Computed values

ordered FeAsTe0.25Se0.75 (space group P1) by mBEEF (remark: doubtful: it includes the strain energy of another functional's geometry) => formation enthalpy -0.28 eV atom⁻¹
ordered Sr0.5Ca0.5Al2Po4 (space group P422) by r2SCAN meta-GGA => formation enthalpy -0.70 eV atom⁻¹
Cs3FH2 (space group I4/mmm) by DFT (PBEsol) => formation enthalpy -1.03 eV atom⁻¹
Ag3Al2Cu3Ni2 (space group Pm) by r2SCAN meta-GGA => formation enthalpy 0.10 eV atom⁻¹
CuLaPdY (space group F-43m) by optPBE-vdW (remark: doubtful: it includes the strain energy of another functional's geometry) => formation enthalpy -0.52 eV atom⁻¹
CoFe4Ni11 (space group P4/mmm) by r2SCAN-L (remark: doubtful: it includes the strain energy of another functional's geometry) => formation enthalpy -0.08 eV atom⁻¹
SrBeAsH (space group P3m1) by DFT-LDA (remark: doubtful: it includes the strain energy of another functional's geometry) => formation enthalpy -0.83 eV atom⁻¹
Co2GeLa2Pb3Si2 (space group C2) by HSE06 hybrid DFT => formation enthalpy -0.26 eV atom⁻¹